Computed values

## cubic Y2O3 (Ia-3), Zr on Y's site next to a vacancy of O, in its lowest form at each charge
r2SCAN results
remark: not checked against measurements
lowest eigenvalue of the elastic dipole tensor in charge state +1, with the Fermi level at the VBM (positive for lattice expansion): -6.6 eV
elastic dipole P_mid (intermediate eigenvalue, positive for outward expansion of the crystal), charge +1, EF = VBM: -5.1 eV
highest principal component of the elastic dipole tensor, P_max (charge state +1, Fermi level at the valence band maximum, positive for expansion of the host): -3.5 eV

## formation of SiH3(OH) and Ti(OH)2(OSiH3)2 from H2O and Ti(OH)(OSiH3)3 in aqueous solution, undissociated solutes at 1 mol L⁻¹ in pure water, no explicit solvent molecules
LC-ωPBE-D3(BJ)/SMD//B3LYP-D4 results
remark: checked against only a few measurements
ΔG_rxn at 25 °C: 14.4 kJ mol⁻¹